amorphous SiO2 with 4.1 OH per nm², reaction O-H* + (O)2GaMe* → (O)3Ga* + CH4 (later ligand exchange; following O-H* + GaMe3 → O-GaMe2* + CH4 and then O-H* + O-GaMe2* → (O)2GaMe* + CH4; the grafted Ga is bonded to two O of the surface), 1.45 nm² cell
functional: r2SCAN+rVV10
remark: this method missed its lab check on barriers; may be largely strain; one patch of a glass that a learned potential made
E_act: 2.27 eV
E_a,rev (from adsorbed products): 1.11 eV

Si(111), with one H on each top Si atom, etch step (*Si)SiH2F + HF(g) → *SiH + SiH2F2(g) (HF breaking the last Si-Si back bond), 1.15 nm² cell
functional: rev-vdW-DF2//r2SCAN+rVV10
remark: r2SCAN+rVV10 missed its lab check on barriers
intrinsic activation energy (relative to the adsorbed reactant): 1.33 eV
E_TS − E_separated reactants: 1.06 eV
reverse activation barrier relative to the adsorbed products: 2.36 eV